rock-salt MgO with 1 B for Mg and 1 N for O in 16 formula units (lowest arrangement found, stress-free, space group Cm, pseudocubic axes a ≤ b ≤ c) was studied in r²SCAN+rVV10 (remark: not checked against measurements; includes local shifts around the defects), where its polar displacement parallel to a averaged over magnesium sites equals 0.020 angstrom, its average polar shift of Mg in the b direction equals 0.034 angstrom, its average polar displacement of Mg along c equals 0.034 angstrom and its polarization estimated from nominal ionic charges equals 24.6 μC/cm2.